Sr₂YHfAs₄ (P2/m) was studied in r2SCAN+rVV10, where its Hf–As nearest-neighbor distance equals 2.75 Å, its Y–As nearest-neighbor distance equals 2.88 Å and its Sr–As nearest-neighbor distance equals 3.05 Å.

Within HSE, Y2BeO4 (Pnma) is found to have a calculated band gap of 5.76 eV.

Within r²SCAN, Sc₂Zn₄Al₃ (Cmce) is found to have an average Bader volume of Sc of 12.6 Å^3, an average Bader volume of Zn of 21.2 Å^3 and an average Bader volume of Al of 13.9 Å^3.

Within r2SCAN+rVV10, Ca₈Bi₅As (I4̄) is found to have an intraband plasma frequency of 1.90 eV, a root-mean-square Fermi velocity of 2.56 ×10⁵ m/s, a resistivity–mean free path product (ρλ) of 39.3 ×10⁻¹⁶ Ω m², a lowest plasma frequency ωp of 1.82 eV, a largest principal value of ωp of 1.95 eV and a ρλ product along the best axis of 36.6 ×10⁻¹⁶ Ω m².